[r2SCAN+rVV10] C₁₄H₈N₆O₄Pb (P2₁2₁2): average Pb Bader charge = 1.46 e, average C Bader charge = 0.56 e, average O Bader charge = -1.26 e, average N Bader charge = -1.01 e, average H Bader charge = 0.22 e